Simulation summary

CIF3 [Cmc21], +1.5% biaxial strain in the (010) plane, other dimensions held
functional: TASK
theoretical VBM–CBM gap: 4.59 eV

NiSn [C2/m]
functional: optB86b-vdW
theoretical VBM–CBM gap: 0.00 eV

Hf4Mn [Ibam], -0.5% isotropic strain within the (001) plane
functional: PBEsol+DMFT
theoretical VBM–CBM gap: 0.00 eV

C6H9N5Pd [P-1], under 8 GPa
functional: DD-r2SCANH
theoretical VBM–CBM gap: 5.39 eV